Computed values

formula	space group	case	method	remark	result
m-ZrO2	-	chlorine–strontium complex (Cl_O–Sr_Zr), charge -2, spin 1/2, on the O site with 3 Zr at a mean 2.09 Å, about C1 symmetry, nucleus: Zr with 7 O at 2.06 to 2.30 Å, 3.09 Å from the atom with the most spin	PBEsol on HSE06 geometries	-	net unpaired spin inside the atomic Voronoi polyhedron 0.176 electrons
AlN	-	hafnium–lithium complex (Hf_Al–Li_Al), charge 0, spin 1/2, about C1 symmetry, nucleus: Al with 4 N at 1.87 to 1.89 Å, 1.89 Å from the atom with the most spin, the lower in isotropic coupling's size of 2 such	PBEsol on HSE06 geometries	-	net unpaired spin inside the atomic Voronoi polyhedron 0.001 electrons
GaP	-	silicon–tellurium complex (Si_Ga–Te_P), charge +1, spin 1/2, about C3v symmetry, nucleus: Ga with 4 P at 2.35 to 2.39 Å, 3.93 Å from the atom with the most spin, mean of 6 alike	PBEsol on HSE06 geometries	this charge is never the stable one	net unpaired spin inside the atomic Voronoi polyhedron 0.018 electrons
zinc-blende SiGe	F-43m	substitutional tantalum on the silicon site, an ordered alloy, charge -1, spin 1, about Td symmetry, nucleus: Ge with 3 Si at 2.39 Å and 1 Ta at 2.52 Å, 2.52 Å from the atom with the most spin, mean of 4 alike	HSE	-	net unpaired spin inside the atomic Voronoi polyhedron 0.045 electrons; local s-channel spin population (PAW-sphere projection) -0.008 electrons; net p-electron spin within the atom's projector augmented-wave sphere -0.021 electrons; d-orbital spin population in the atom's PAW sphere 0.015 electrons
3C-SiC	F-43m	Zn on Si's site, 3C polytype, charge +1, spin 3/2, about Td symmetry, nucleus: Si with 4 C at 1.88 to 1.89 Å, 3.46 Å from the atom with the most spin, mean of 12 alike	DD-PBE0 on HSE06 geometries	-	net unpaired spin inside the atomic Voronoi polyhedron -0.001 electrons
monoclinic HfO2	P21/c	barium–vacancy complex (Ba_Hf–V_O), charge -1, spin 1/2, on the O site with 3 Hf at a mean 2.08 Å, about C1 symmetry, nucleus: Hf with 6 O at 2.07 to 2.19 Å, with the most spin	HSE	-	net unpaired spin inside the atomic Voronoi polyhedron 0.293 electrons; local s-channel spin population (PAW-sphere projection) 0.007 electrons; net p-electron spin within the atom's projector augmented-wave sphere 0.010 electrons; d-orbital spin population in the atom's PAW sphere 0.129 electrons
Si	-	gold–manganese complex (Au_Si–Mn_i), charge 0, spin 2, about Cs symmetry, nucleus: Au with 4 Si at 2.33 to 2.47 Å and 1 Mn at 2.54 Å, part of the defect, 2.54 Å from the atom with the most spin	HSE	sensitive to the k-mesh	net unpaired spin inside the atomic Voronoi polyhedron -0.120 electrons; local s-channel spin population (PAW-sphere projection) 0.002 electrons; net p-electron spin within the atom's projector augmented-wave sphere -0.057 electrons; d-orbital spin population in the atom's PAW sphere -0.033 electrons
monoclinic InGaZnO4	P2/m	substitutional rhenium on the gallium site, Ga and Zn ordered in rows, charge +2, spin 1, about Cs symmetry, nucleus: In with 6 O at 2.13 to 2.25 Å, 3.69 Å from the atom with the most spin, mean of 2 alike	r2SCAN on HSE06 geometries	-	net unpaired spin inside the atomic Voronoi polyhedron 0.006 electrons
hafnon (HfSiO4)	-	substitutional antimony on the hafnium site, charge 0, spin 1/2, about D2d symmetry, nucleus: Si with 4 O at 1.62 to 1.63 Å, 3.63 Å from the atom with the most spin, mean of 4 alike	DD-PBE0 on HSE06 geometries	this charge is never the stable one	net unpaired spin inside the atomic Voronoi polyhedron 0.005 electrons
zircon (ZrSiO4)	-	substitutional lanthanum on the zirconium site, charge +1, spin 1, about C1 symmetry, nucleus: Si with 4 O at 1.60 to 1.65 Å, 1.65 Å from the atom with the most spin	DD-PBE0 on HSE06 geometries	the defect's images may have set the spin's place	net unpaired spin inside the atomic Voronoi polyhedron -0.008 electrons
alpha-quartz SiO2	P3221	Hf on Si's site next to N on O's site, charge +1, spin 1, about C1 symmetry, nucleus: Hf with 5 O at 1.88 to 2.86 Å and 1 N at 2.33 Å, part of the defect, 2.33 Å from the atom with the most spin	PBEsol on HSE06 geometries	-	net unpaired spin inside the atomic Voronoi polyhedron -0.022 electrons
HfZrO4	Pc	F on O's site next to La on Hf's site, polar orthorhombic phase, Hf and Zr in alternate (001) planes, charge +1, spin 1/2, on the O site with 1 Hf and 2 Zr at a mean 2.11 Å, about C1 symmetry, nucleus: F with 2 Zr at 2.12 to 2.21 Å and 1 La at 2.45 Å, part of the defect, 3.41 Å from the atom with the most spin	r2SCAN on HSE06 geometries	a lower, rearranged state exists	net unpaired spin inside the atomic Voronoi polyhedron 0.000 electrons